Compound & Symmetry & Case & Functional & Remark & Result \\
\hline
monoclinic GaAl$_5$N$_3$P$_3$ & Cm & +0.5% (001) biaxial strain & MACE-MPA-0 (machine-learned potential) & - & volume 15.1 Å³ per atom \\
Na2Ga2S3Se & Pm & - & PET-MAD-S 1.6 (machine-learned potential) & doubtful: it relaxed to a cell whose proportions differ from the given one's by over 8% & volume 21.7 Å³ per atom \\
orthorhombic ordered CeAlGe$_{0.5}$Si$_{0.5}$ & Imm2 & under uniaxial strain of +2% in the [001] direction, other dimensions fixed & DFT (PBE) & - & spin polarisation near the Fermi level 79.31 %; largest spin moment on one atom 0.728 μB; energy relative to the unstrained cell 4.117 meV/atom; uniaxial stress, positive in tension 2.927 GPa \\
WSeTe & - & isolated sheet & r2SCAN meta-GGA & - & electron affinity 3.68 eV \\